First-principles data

* NaSr$_3$NbO$_6$ (space group R-3c), (01-12) face, half a plane of NaSr termination above O, from the bulk band edges: HSE06 electron affinity -1.08 eV
* RbCs2Ge2Br7 (space group #12), Tm atom occupying a Ge lattice site: r²SCAN+rVV10 with HSE06 band edges (remark: 4f levels left out) charge-state transition level (+1/0) referenced to the VBM 1.75 eV, charge-state transition level (+1/0) under the CBM 0.02 eV
* As$_2$Te$_2$Se (space group R-3m), selenium vacancy (VSe): r²SCAN+rVV10 with HSE06 band edges (remark: further charges may be stable) charge-state transition level (+2/0) referenced to the VBM 0.55 eV, charge-state transition level (+2/0) under the CBM 0.27 eV
* KSb (space group P2$_1$/c), tellurium dopant on an antimony site (TeSb), 4e Wyckoff site, (x, y, z) = (0.32, 0.6, 0.29): r²SCAN+rVV10 with HSE06 band edges zero-phonon line (ZPL) for electron capture at q = +1 0.68 eV, structural relaxation energy after a defect of charge +1 captures an electron 0.33 eV, avg. phonon energy (e⁻ capture at q = +1) 12 meV, lower bound on the Huang–Rhys factor S for electron capture in charge state +1 28.9, classical electron capture barrier ΔE$_b$ (initial charge +1) 0.09 eV, emission peak energy for radiative electron capture in charge state +1 0.34 eV